{"compound": "PtHfSe4", "space_group": "P2/m", "system": "[001] axis strained uniaxially by +0.5%", "method": "MACE-MPA-0+D3(BJ) (machine-learned potential)", "energy relative to the unstrained cell [meV/atom]": 0.094, "uniaxial stress, positive in tension [GPa]": 0.263}
{"compound": "W2Se3Te", "space_group": "Imm2", "system": "-1.2% biaxial strain in the (010) plane", "method": "PET-OMat-S+D3(BJ) (machine-learned potential)", "energy relative to the unstrained cell [meV/atom]": 3.803, "mean in-plane stress, positive in tension [GPa]": -2.461}